Computed values

## CoMnVS4 (space group Cm), spins up-up-down
PBEsol results
maximum atom-resolved spin moment: 1.166 μ_B
E − E(FM start): 42.66 meV per Mn atom
DOS near E_F (about ±0.4 eV): 0.607 states/eV per atom
spin polarization ratio near the Fermi energy: -3.51 %

## OsRb4O4 (space group C2/m, No. 12)
HSE06 results
maximum atom-resolved spin moment: 1.384 μ_B